First-principles data

| crystal | symmetry | system | functional | remark | result | expt. |
|---|---|---|---|---|---|---|
| KAgO₂ | #12 | - | hybrid DFT (HSE06) | - | calculated band gap 2.50 eV | - |
| Cs2LiAlCl6 | Fm-3m | - | DFT (LDA) | doubtful | hole mass (harmonic mean over directions) 1.198 m_e | - |
| NbPt₂ | #71 | (001) biaxial strain, ε = -0.8% | DFT-PBEsol | - | calculated band gap 0.00 eV | - |
| Cu3WAs2 | P-4m2 | - | DFT (LDA) | - | density of states within about 0.2 eV of the Fermi level 0.300 states/eV per atom | - |
| TaGeSi | #22 | - | hybrid DFT (HSE06) | - | calculated band gap 0.00 eV | TaGeSi (phase not stated): band gap = 0 eV (metallic, no gap) |
| SrMgPdGe₂ | #119 | under +1.5% shear between [100] and [001] | DFT-PBEsol | without LO-TO splitting | highest zone-center phonon 282 cm⁻¹ | - |
| YIn₂AlN₄ | #6 | - | M11 | - | calculated smallest direct gap 7.237 eV | - |
| Rb₂CuAuC₄ | #47 | P = 1 GPa | hybrid DFT (HSE06) | - | calculated band gap 2.95 eV | - |
| Y₂Si₂CN₆ | #71 | - | DFT-PBEsol | - | volume 15.9 Å³ per atom | - |
| RaCd2Sb2 | P-3m1 | - | LDA+SOC | - | volume 31.7 Å³ per atom | - |
| K₃AuO₂ | #72 | - | r²SCAN+D3(BJ) | - | electron effective mass 1.02 electron masses | - |
| BaTa₂As₂O₁₁ | #166 | - | PET-MAD-S 1.6 (machine-learned potential) | - | volume 15.5 Å³ per atom | - |
| ordered In₀.₅Ga₀.₅Sb | #115 | SL with (m, n) = (4, 4) | SOGGA | - | volume 31.2 Å³ per atom | - |
| half-Heusler LiCdAs | - | - | PET-OMAD-S (machine-learned potential) | - | longitudinal speed of sound in a polycrystal 3.997 km/s; transverse speed of sound in a polycrystal 2.290 km/s; elastic Debye temperature 278.1 K | - |
| MgInBr₂Cl | #123 | - | DFT (r2SCAN) | - | volume 27.8 Å³ per atom | - |
| CuAgAl2Se2Te2 | P1 | - | DFT (r2SCAN) | - | calculated smallest direct gap 1.479 eV | - |
| MnRu₃Ga₂ | #164 | - | DFT-PBEsol | - | transverse speed of sound in a polycrystal 3.365 km/s; elastic Debye temperature 473.9 K | - |
| tetragonal yttrium dicarbide | #139 | -1% [110] uniaxial strain | HISS | - | lowest optical phonon at the zone centre (negative if imaginary) 332.5 cm⁻¹ | - |
| Ge₃S₂Te | #164 | - | PET-MAD-S 1.6 (machine-learned potential) | without LO-TO splitting | highest zone-center phonon 227 cm⁻¹ | - |
| Mg₂NiAu | #225 | - | SCAN+rVV10 | - | density of states within about 0.2 eV of the Fermi level 0.417 states/eV per atom; mean Fermi velocity 8.134 10⁵ m/s | - |
| NiB₄ | #166 | - | DFT (r2SCAN) | - | lowest optical phonon at the zone centre (negative if imaginary) 285.7 cm⁻¹ | - |
| Ti3GaB4 | Pmmm | - | DFT-PBEsol | - | density of states within about 0.2 eV of the Fermi level 0.351 states/eV per atom; shear modulus (Hill average) 178.1 GPa; Young's modulus (Hill average) 415.8 GPa; Poisson's ratio (Hill average) 0.167; longitudinal speed of sound in a polycrystal 9.143 km/s; transverse speed of sound in a polycrystal 5.780 km/s | - |
| GaAlN2 | P4/nmm | at 4 GPa | DFT-PBEsol | without LO-TO splitting | highest zone-center phonon 727 cm⁻¹ | - |
| Ag₂ZnSiS₄ | #121 | - | r²SCAN+SOC | - | hole mass (harmonic mean over directions) 1.096 m_e | - |
| Cu₂CdPbS₂Se₂ | #42 | - | DFT (r2SCAN) | - | lowest optical phonon at the zone centre (negative if imaginary) 53.52 cm⁻¹ | - |
| Al₄NAs₃ | #38 | (010) biaxial strain, ε = +2% | DFT-PBEsol | - | energy relative to the unstrained cell 6.796 meV/atom; mean in-plane stress, positive in tension 2.831 GPa | - |
| Ba2Sr2Bi2O | I4/mmm | - | AM05 | - | volume 34.4 Å³ per atom | - |
| Ga₈NP₇ | #115 | fixed Al₈NP₇ cell | GW (G₀W₀@r²SCAN) | - | calculated band gap 1.46 eV | - |
| YMn₂Si₂ | #69 | - | DFT (r2SCAN) | - | lattice constant a 5.490 Å; lattice constant b 5.491 Å; lattice constant c 10.49 Å; density 5.356 g/cm³; mean distance to the nearest neighbour 2.510 Å; mean distance from Si to its 5 nearest neighbours 2.403 Å | YMn2Si2 (ThCr2Si2 type, I4/mmm): density = 5.18 g/cm³ (powder, 293 K, from lattice constants, neutron diffraction) |
| ordered BeTe₀.₅Se₀.₅ | #65 | - | DFT (r2SCAN) | - | static dielectric constant 7.8 | - |
| ordered GeS₁.₅Se₀.₅ | #6 | - | hybrid DFT (HSE06) | doubtful | electron effective mass 0.42 electron masses | - |
| InSc3Ag2 | P4/mmm | - | DFT (LDA) | - | density of states within about 0.2 eV of the Fermi level 0.881 states/eV per atom | - |